DFT results

* F adsorbed on Rh(100), most favorable site, 1.7 F atoms nm⁻²: BEEF-vdW on rescaled rev-vdW-DF2 geometries (remark: the same calculation in rev-vdW-DF2 missed its lab check on pure metals) ΔE_ads(F) referenced to HF(g) − ½ H2(g), exothermic negative -0.17 eV
* one H2S molecule on a suspended h-BN monolayer with an H-passivated 13-atom hole (three rings sharing one B), one H on each of its 9 rim atoms: HSE06-D3(BJ) on r2SCAN+rVV10 geometries (remark: r2SCAN+rVV10 missed its lab check on the few such cases measured) physisorption energy (negative if bound) -0.320 eV
* clean InAs(110), reaction GaCH3(g) → GaCH3* (adsorption of a growth species), 1.57 nm² cell: r2SCAN+rVV10 (remark: not checked against measurements) adsorption energy E(surface + adsorbate) − E(surface) − E(free adsorbate) -1.72 eV
* atomic S at the Si-terminated tetragonal WSi2(112) surface, most favorable site, 1.2 S atoms nm⁻²: RPBE on rescaled rev-vdW-DF2 geometries (remark: the same calculation in rev-vdW-DF2 missed its lab check on pure metals) energy of adsorption per S atom from H2S gas with release of H2 gas (negative for an exothermic process) -0.92 eV
* clean AlAs(110), reaction InCH3(g) → InCH3* (adsorption of a growth species), 1.36 nm² cell: RPBE//r2SCAN+rVV10 (remark: not checked against measurements) adsorption energy (negative = exothermic) -1.15 eV
* P adsorbed on Sc-terminated ScSi(010), axes c < a < b, 1.7 P atoms/nm², most stable site: r2SCAN+rVV10 on rescaled rev-vdW-DF2 geometries (remark: the same calculation in rev-vdW-DF2 missed its lab check on pure metals) adsorption energy of P relative to gas-phase PH3 − 3/2 H2 (negative = exothermic) -2.01 eV
* S adsorbed on Si-terminated TaSi2(10-12), most favorable site, 1.0 S atoms nm⁻²: rev-vdW-DF2 (remark: this method missed its lab check on pure metals) energy of adsorption per S atom from H2S gas with release of H2 gas (negative for an exothermic process) -2.26 eV
* atomic F on the Ni-terminated δ-Ni2Si(100) surface, with b < a < c, F loading of 1.9 atoms/nm², in its most stable site: r2SCAN+rVV10 on rescaled rev-vdW-DF2 geometries (remark: the same calculation in rev-vdW-DF2 missed its lab check on pure metals; the clean slab may be magnetic) ΔE_ads(F) referenced to HF(g) − ½ H2(g), exothermic negative -0.94 eV